r2SCAN meta-GGA run on cubic GaSb (gallium antimonide) in F-43m, Si substituting for Ga at an intrinsic stacking fault (ISF) on (111), charge +1 finished: Bader charge on Si at the site closest to the fault plane = 0.17 e, nearest-neighbor distance of Si on the site nearest the fault plane = 2.624 Å, silicon Bader net charge away from the fault (bulk-like site) = 0.17 e, shortest bond length of Si in the bulk-like region away from the fault = 2.625 Å
HSE06-D3(BJ)//r²SCAN+rVV10 run on hydroxylated α-cristobalite SiO2(101) with 4.9 single silanols per nm², reaction O-AlMe2* + O3 → O-AlMe(CH2-OOOH)* (oxidant's insertion; following O-H* + AlMe3 → O-AlMe2* + CH4; the grafted Al is bonded to one O and one OH of the surface), 1.63 nm² cell (remark: not checked against measurements) finished: adsorption energy before reaction (negative if bound) = -0.24 eV, E_rxn (product vs. separated reactants) = -1.92 eV
optB88-vdW//rev-vdW-DF2 run on reaction AlH3(N(CH3)3)* → AlH3* + N(CH3)3* on Al/Ni-terminated NiAl(110) precovered with 22.4 Ni per nm², 0.94 nm² cell (remark: the same calculation in rev-vdW-DF2 missed its lab check on clean surfaces' barriers; a bond is so stretched that an adsorbate may be little more than its pieces; an adsorbed state may be short-lived; it may split as it lands; the barrier may be far too high, as the path may not begin at the reactant's lowest pose; only an estimate, as no saddle converged) finished: Ea from the adsorbed reactant = 0.99 eV
r²SCAN+rVV10 run on single adsorbed W atom on W(110) surface-alloyed with Mg to 25% of the top layer (remark: the added element's arrangement is assumed) finished: nearest-neighbour distance to W at the saddle point for the most facile hop = 2.29 Å, vertical distance above the clean surface's outermost atom at the saddle of the minimum-barrier hop = 1.39 Å, Bader charge at the saddle point for the most favorable hop = -0.40 e, absolute Hirshfeld spin moment of the adatom at the saddle point of the easiest hop = 2.02 μB
rev-vdW-DF2 run on 5-layer stack of MoS2 in AbA BcB CaC BcB CbC stacking, sites lettered from the bottom, anions in capitals (remark: not checked against measurements) finished: average electrostatic potential at the atoms of layer 2 relative to those of layer 1 (layers numbered from the bottom) = -52.9 mV, average electrostatic potential at the atoms of layer 3 relative to those of layer 2 (layers numbered from the bottom) = -61.3 mV, average electrostatic potential at the atoms of layer 4 relative to those of layer 3 (layers numbered from the bottom) = 59.8 mV, average electrostatic potential at the atoms of layer 5 relative to those of layer 4 (layers numbered from the bottom) = -9.0 mV
LAK on r²SCAN geometries run on amorphous In-Ga-Zn oxide (In:Ga:Zn = 1:3:6), In atom (neighbours O at 2.08, 2.10, 2.19, 2.23, 2.25 and 2.30 Å; nearest metal Ga at 3.02 Å; 5.0 Å from the defect) at an O vacancy (charge +1; the missing O was bonded to 1 Ga and 2 Zn; nearest metals Zn at 1.7 Å, Ga at 1.7 Å, Zn at 2.3 Å, Zn at 2.6 Å and Ga at 3.3 Å) (remark: not checked against measurements; a learned potential made the glass; the isotropic part lacks core polarization; this form is never the stable one in HSE06) finished: ¹¹⁵In hyperfine tensor average (Axx + Ayy + Azz)/3 = 22.8 MHz, ¹¹⁵In hyperfine coupling tensor principal component (smallest in magnitude) = 21.4 MHz, A_mid(¹¹⁵In) (hyperfine principal value of intermediate magnitude) = 21.7 MHz, ¹¹⁵In hyperfine coupling tensor principal component (largest in magnitude) = 25.3 MHz
HSE06 on r²SCAN geometries run on amorphous phase of InGaZnO4 (270 K/ps quench), Ga atom (bonded to 5 O; 3.82 Å from the defect) at interstitial H (charge -1; as H on metal; nearest metals Zn at 1.6 Å, In at 1.8 Å, Zn at 3.0 Å, Ga at 3.2 Å and In at 3.3 Å) (remark: such values missed their lab check; a learned potential made the glass; usually not the lowest form at this charge; includes a lasting rearrangement of the glass) finished: ⁷¹Ga quadrupolar coupling constant C_Q = -15.1 MHz
optB88-vdW//rev-vdW-DF2 run on the reaction Ni(CH2CHCH2)(CH2CHCH)* → Ni(CH2CHCH2)* + CH2CHCH* on Ni(111) (remark: this method puts whole depositions too far uphill) finished: ΔE of reaction with adsorbates at infinite separation = 0.30 eV
HSE06-D3(BJ)//r²SCAN+rVV10 run on amorphous TiO2 with 4.1 OH per nm², MoCl5 adsorbed on a full inhibitor layer of trimethoxy(propyl)silane (bound by Si(nPr)(OMe)3 + H* → SiC5H13O2* + CH4O; 2.0 per nm²), less one molecule per cell,, 1.46 nm² cell (remark: not checked against measurements; one patch of a glass that a learned potential made) finished: energy of molecular adsorption, with negative values meaning bound = -1.59 eV
B2GP-PLYP-D3(BJ)//ωB97X-D3(BJ) run on the gas-phase dissociative ionization e⁻ + SeO2Cl → SeO2 + Cl⁺ + 2 e⁻ (remark: not checked against measurements) finished: thermodynamic threshold energy at 0 K = 13.32 eV
RPBE on r²SCAN geometries run on tetragonal TiAl3 (titanium trialuminide) in I4/mmm, solute Ir atoms, rich limits set by the pure elements or spontaneous vacancies, ignoring other compounds (remark: the same calculation in r2SCAN missed its lab check; this route is in doubt) finished: equilibrium Ea for Al-vacancy-assisted diffusion from the ground-state site, Ti-rich = 2.79 eV, Q (V_Al mechanism, equilibrium, Al-rich, from the most stable site) = 4.32 eV
HSE06 on r²SCAN geometries run on non-crystalline In-Zn oxide of metal composition In:Zn = 1:1, hydroxyl's H at interstitial H (charge +1) (remark: such values missed their lab check, which had only other elements; a learned potential made the glass; some sites aren't minima in HSE06; most sites include a lasting rearrangement of the glass) finished: mean abs(C_Q) for ²H over 15 sites = 0.210 MHz, min abs(C_Q) for ²H over 15 sites = 0.086 MHz, ²H nuclear quadrupole coupling constant C_Q (absolute value, maximum over 15 sites) = 0.297 MHz, standard deviation (1σ) of the magnitude of the ²H quadrupolar coupling constant C_Q over 15 sites = 0.071 MHz, unsigned quadrupolar coupling C_Q of the ²H nucleus, average of the 5 sites where its oxygen atom has bonds to 2 In and 1 Zn = 0.186 MHz, size of the quadrupole coupling C_Q of ²H (mean over the 4 sites where its O is bonded to 3 In) = 0.220 MHz
ωB97M-V//PBE0-D3(BJ) run on the gas-phase reaction HfCp2(OiPr)2 → HfCp2H(OiPr) + Me2CO (remark: not checked against measurements) finished: enthalpy of reaction at 298 K = 175.2 kJ mol⁻¹, Gibbs free energy of reaction at 298 K and 1 bar = 116 kJ mol⁻¹, Gibbs free energy of reaction at 500 K and 1 bar = 74 kJ mol⁻¹, Gibbs free energy of reaction at 700 K and 1 bar = 33 kJ mol⁻¹
HSE06 on r²SCAN geometries run on cubic AlAs (aluminum arsenide) in F-43m, substitutional Mg on the Al sublattice at an anti-phase boundary on (110), after sliding sideways from the ideal structure, charge -1 (remark: not checked against measurements; the reference site may not be converged) finished: ΔE_seg (site adjacent to the fault plane, nearest position, negative = segregation favored) = 0.606 eV, ΔE_seg (most favorable site near the fault, negative = segregation favored) = -0.095 eV
ωB97M-V//ωB97X-D3(BJ) run on Al(AsH3)⁻ formation by electron attachment to gas-phase AlH(AsH3) with loss of a neutral hydrogen atom (remark: not checked against measurements; the neutral has a lower form) finished: thermodynamic threshold energy at 0 K = 2.71 eV
r²SCAN+rVV10 run on one V atom on free-standing graphene with a six-atom hole (one ring) whose 6 rim atoms each carry one H, at the transition state for passing through finished: deformation energy of the sheet = 6.14 eV